Computed values

formula & space group & case & functional & remark & result \\
\hline
clean Si-Co-Si trilayer-terminated CoSi2(111) & - & C atom (in CH3AlCl; bonded to 3 H and Al) of reacted AlMe2Cl (split into CH3AlCl (on Co and Si) and CH3 (on Si)), adsorbate coverage of 0.91 per nm² & r2SCAN ΔSCF on r2SCAN+rVV10 geometries & not checked against measurements; other products may be lower & C 1s core-level shift with respect to C bound to 3 H and Al in gaseous dimethylaluminum chloride, after addition of the adsorbate-free surface work function -1.29 eV; initial-state part of the C 1s shift (relative to C bonded to 3 H and Al in gaseous AlMe2Cl, after adding the adsorbate-free surface's work function) 0.65 eV; final-state (screening) part of the C 1s shift (relative to C bonded to 3 H and Al in gaseous AlMe2Cl, after adding the adsorbate-free surface's work function) -1.94 eV \\
clean Mo(110) surface & - & C atom (in C8H13Pt; bonded to H, 2 C and Pt, and to Mo of the surface) of the adsorbed product of the step Pt(MeCp)Me3 → Pt(MeCp)Me2* + Me*, adsorbate coverage of 0.89 per nm² & RPBE ΔSCF on r2SCAN+rVV10 geometries & not checked against measurements; the product may have lower forms & core-level C 1s binding-energy shift (relative to C bonded to H, 2 C and Pt in gaseous Pt(MeCp)Me3, 1.43, 1.43 and 2.33 Å from its heavy neighbours, after adding the adsorbate-free surface's work function) -1.09 eV \\
CHNCH2CH2N* dissociation into NCH2CH2N* and CH* on the Al/Ni-terminated NiAl(110) surface & - & - & harmonic transition-state theory on r2SCAN+rVV10//rev-vdW-DF2 & the same calculation in rev-vdW-DF2 missed its lab check on barriers & log10 k_f(200 °C) in s⁻¹ 2.9; log10 k_f(300 °C) in s⁻¹ 4.8; log10 k_f(400 °C) in s⁻¹ 6.1; log10 of the reverse rate coefficient in s⁻¹ per surface site at 300 °C, for unit coverages of the reacting species 2.1 \\
h-BN & P63/mmc & K on B's site & r2SCAN+rVV10 & this charge state isn't settled & minimum K–N interatomic distance in charge state +1 2.52 Å; displacement of K from the lattice site in charge state +1 1.35 Å; minimum K–N interatomic distance in charge state 0 2.50 Å; displacement of K from the lattice site in charge state 0 1.45 Å \\
AuAl2 & Fm-3m & fluorite structure, (001)[100] shear, other stress components relaxed & r2SCAN & the structure may change to another form before the highest stress & stored elastic energy under 14.9% shear deformation 53.2 meV atom⁻¹; stored elastic energy under 15.8% shear deformation 58.4 meV atom⁻¹; stored elastic energy under 17.5% shear deformation 68.9 meV atom⁻¹; stored elastic energy under 21% shear deformation 90.9 meV atom⁻¹; stored elastic energy under 23.2% shear deformation 104.6 meV atom⁻¹; stored elastic energy under 24.5% shear deformation 112.5 meV atom⁻¹ \\
HCl adsorbed on a free monolayer of WSe2 & - & coverage 0.66 per nm², intact & r2SCAN+rVV10 & - & surface distortion energy 0.00 eV; adsorbate deformation energy 0.00 eV; interaction energy of the deformed adsorbate and surface -0.16 eV; ΔE_c,nl on adsorption (nonlocal dispersion term) -0.09 eV; zero-point vibrational energy difference upon adsorption 0.02 eV; highest harmonic vibrational frequency of the adsorbate 2804 cm⁻¹ \\
hydrogen interstitial near the interface between monoclinic HfO2(001) and amorphous SiO2 & - & at a depth of 2.3 Å from interface 2 in m-HfO2, coordination 1 O at q = +1, 2 Hf at q = -1 & HSE06 & one site in one model; this method missed its lab check & a_iso (1H, atom with the most spin, q = 0) 1076.4 MHz \\
complex of one oxygen vacancy and 2 hydrogen atoms near the a-Al2O3/a-InGaZnO4 interface & - & 2.5 Å into the a-InGaZnO4 from interface 2 & HSE06 & one site in one model; a nearby site is lower; a lower state of another sort isn't counted; a lower structure may be missing; includes a wider rearrangement of the stack; not checked against measurements & total energy gain from adding 2 free H atoms, charge state +2 throughout 6.23 eV \\
Na-Ga co-doped wurtzite ZnO with 25% Na and 25% Ga on the cation sites & - & fully relaxed, single Zn24Na12Ga12O48 SQS, single domain & HSE06 & the same calculation in r2SCAN+rVV10 missed its lab check & d33 piezoelectric coefficient 12.9 pm/V; d31 piezoelectric coefficient -5.7 pm/V; d15 piezoelectric coefficient -8.1 pm/V; piezoelectric strain coefficient d33,f of a laterally clamped film, along c 7.44 pm/V \\
Al/Ta-substituted CaTiO3 in the perovskite structure (1 Ti-site Al and 1 Ti-site Ta per 8 f.u.) & - & zero-stress geometry in P-1, lowest-energy atomic arrangement found, axes chosen so that a_pc ≤ b_pc ≤ c_pc & PBEsol & not checked against measurements & unit-cell dimension a 3.799 Å; b-axis lattice constant 3.805 Å; cell length c 3.808 Å; cell volume divided by the number of formula units 55.04 Å³; average cation–anion–cation bond angle between linked octahedra 154.4 degrees; largest departure of a unit-cell angle from 90° 0.9 degrees \\
aqueous cleavage of the Hf-O bond of Hf(OH)3-OZr(OH)3 (a cluster model of doped or mixed HfO2) by H3PO4 & - & microsolvated by 3 extra waters, 1 mol/L etchant, metal binds the entering ligand first & ωB97M-V/SMD//B3LYP-D4 & this method missed its lab check; rough, as its top isn't a saddle; B3LYP-D4 and ωB97M-V disagree, so the saddle may be misplaced; the metal has fewer neighbors than in many solids, so may react far more easily than its film; the metal may hold too few waters; ωB97M-V's barriers on metals are below measured ones; forms with a further bridge, which can be much lower, were left out & gas-phase electronic energy term in the Gibbs free energy barrier ΔG‡ at 25 °C 36.4 kJ/mol; continuum solvation contribution to ΔG‡ at 25 °C 48.6 kJ/mol; ΔZPVE term in ΔG‡ (25 °C) 2.7 kJ/mol; thermal correction to ΔH‡ at 25 °C (ZPE not included) -4.1 kJ/mol; entropy term (-TΔS) of the free energy barrier at 25 °C 7.0 kJ/mol \\
gas-phase dissociative electron attachment e⁻ + Ta(NtBu)(NH2) → Ta(NH2)⁻ + NtBu & - & - & r2SCAN-D4//ωB97X-D3(BJ) & not checked against measurements & 0 K thermochemical threshold energy 5.54 eV \\
hydroxylated monoclinic ZrO2(001) surface with a bridging OH density of 7.5 nm⁻² & - & reaction O-H* + O-Hf(NEtMe)3* → (O)2Hf(NEtMe)2* + HNEtMe (later ligand exchange; following O-H* + Hf(NEtMe)4 → O-Hf(NEtMe)3* + HNEtMe; the grafted Hf is bonded to two O and one OH of the surface), lateral cell area of 1.07 nm² & transition-state theory on r2SCAN+rVV10 & this method missed its lab check on barriers & log k (base 10, s⁻¹), 100 °C 8.3; log k (base 10, s⁻¹), 200 °C 9.3; log k (base 10, s⁻¹), 300 °C 9.9; log k (base 10, s⁻¹), 400 °C 10.3 \\
low-density a-InGaZnO4 model with ρ = 5.24 g·cm⁻³ & - & Ga atom (neighbours O at 1.78 and 1.91 Å; H at 1.71 Å; nearest metal Ga at 2.96 Å; 1.69 Å from the defect) with the most spin in its sphere at an O vacancy holding one H (charge 0; as H on metal; the missing O was bonded to 2 Ga and 1 Zn; nearest metals Ga at 1.7 Å, Ga at 1.8 Å, Zn at 3.1 Å, Zn at 3.4 Å and In at 3.8 Å) & LAK on r2SCAN geometries & not checked against measurements; a learned potential made the glass; the isotropic part lacks core polarization; this form is never the stable one in HSE06 & Ga-69 isotropic HFCC 1991 MHz; ⁶⁹Ga principal HFCC (smallest in magnitude) 1914 MHz; intermediate-magnitude ⁶⁹Ga A-tensor principal component 1917 MHz; largest-magnitude ⁶⁹Ga A-tensor principal component 2143 MHz \\
amorphous HfO2 with 6.7 OH per nm² & - & reaction O-[C3H9Si]* + Hf(NMe2)4 → O-Hf(NMe2)3* + [C3H9Si]NMe2 (Hf(NMe2)4 = tetrakis(dimethylamido)hafnium) at a full inhibitor layer of (dimethylamino)trimethylsilane (bound by SiMe3(NMe2) + H* → SiC3H9* + C2H7N; 2.5 per nm²), 1.19 nm² cell, gas at 10 Pa & transition-state theory on r2SCAN+rVV10 & not checked against measurements; an unconfirmed saddle; one patch of a glass that a learned potential made; other bonds change too; with estimated vibrations & log10 of net reaction events per site per second at 150 °C, disregarding competing reactions -16.5; log10 of net reaction events per site per second at 250 °C, disregarding competing reactions -14.4; log10 of net reaction events per site per second at 350 °C, disregarding competing reactions -12.9 \\
the gas-phase ion-pair formation e⁻ + SnMe3(NHMe) → SnMe2(NHMe)⁺ + CH3⁻ + e⁻ & - & - & B2GP-PLYP-D3(BJ)//ωB97X-D3(BJ) & not checked against measurements & 0 K thermochemical threshold energy 8.83 eV \\
amorphous indium-zinc oxide (2:1 In:Zn) & - & O atom (bonded to 3 In; 2.88 Å from the defect) at interstitial H (charge -1; as a hydroxyl; nearest metals In at 2.5 Å, In at 2.8 Å, In at 2.8 Å, In at 3.1 Å and In at 3.4 Å) & HSE06 on r2SCAN geometries & such values missed their lab check; a learned potential made the glass; metals trap two of the electrons, and in HSE06 such forms are almost never as stable as charge +1; includes a lasting rearrangement of the glass & ¹⁷O quadrupole coupling constant (C_Q) 5.36 MHz \\
the gas-phase dissociative ionization e⁻ + SiPhF3 → SiPhF2⁺ + F + 2 e⁻ & - & - & r2SCAN-D4//ωB97X-D3(BJ) & not checked against measurements & 0 K thermochemical threshold energy 13.98 eV \\
clean Ru(0001) surface & - & surface Ru atom (bonded to 9 Ru; level with the surface's top heavy atom; one of 16 alike) & PBEsol ΔSCF on r2SCAN+rVV10 geometries & - & Ru 3d5/2 core-level binding energy (CLBE, Fermi-level reference, aligned to one measured peak) 279.67 eV; Ru 3d5/2 binding energy shift relative to the substrate peak -0.33 eV \\
the gas-phase ligand exchange GeH4 + SiH2Cl2 → GeH3Cl + SiH3Cl & - & - & ωB97X-D3(BJ) & - & length of the new germanium–chlorine bond in the first reaction product 2.15 Å; MBO(Ge–Cl) for the new bond in the first product 1.01; charge on Ge in the first product from Hirshfeld population analysis 0.33 e; r(Si–H) for the bond formed in the second product 1.48 Å; Mayer bond index for the Si-H bond formed in the second product 0.95; Hirshfeld charge on Si in the second product 0.34 e \\
RuAl & Pm-3m & tensile axis [111], superimposed isotropic tension held at 2 GPa, remaining stresses relaxed, with the hydrostatically expanded crystal as the stress and strain reference & r2SCAN & run without spin, though a magnetic state lies lower at the highest stress & strain enthalpy at 1% tensile strain 1.3 meV atom⁻¹; strain enthalpy at 2.5% tensile strain 7.7 meV atom⁻¹; strain enthalpy at 5% tensile strain 28.3 meV atom⁻¹; strain enthalpy at 7.5% tensile strain 58.8 meV atom⁻¹; strain enthalpy at 10% tensile strain 96.2 meV atom⁻¹; strain enthalpy at 12.5% tensile strain 138.2 meV atom⁻¹ \\
4H-SiC & P6_3mc & N incorporated on the C sublattice paired with a C vacancy, 4H, q = -1, Cs symmetry & r2SCAN & - & interatomic distance d_N–Si from the defect N, averaged over 3 adjacent Si atoms 1.796 Å; total magnetic moment (spin contribution) 0 μ_B \\
α-cristobalite SiO2(101) with 2.4 OSiMe3 and 2.4 OH per nm² & - & C atom (in CO2; bonded to 2 O, and to C of the surface) of reacted CO2 (turned into C2H3O2 (with CH3 from the slab, on Si)), coverage 0.61 per nm² & r2SCAN ΔSCF on r2SCAN+rVV10 geometries & its lab check passed, but had no case like this; one of several forms of this termination; other products may be lower; less sure, as electrons probably drifted into a level that the hole pulls down & C 1s XPS binding energy referred to the vacuum level of the surface before adsorption and calibrated to a single measured peak 294.10 eV \\
Zn-site-doped ZnO (P63mc, [Nb]/([Nb]+[Zn]) = 6.25%, N_Nb = 2.6×10²¹ cm⁻³) & - & periodic dopants in the neutral charge state, lattice vectors of the r2SCAN-relaxed undoped host, spin-orbit effects omitted & TASK on r2SCAN geometries & not checked against measurements & supercell magnetic moment per dopant atom 2.07 μ_B; μ(Nb) 1.59 μ_B; magnetic moment on the ligands of Nb 0.00 μ_B \\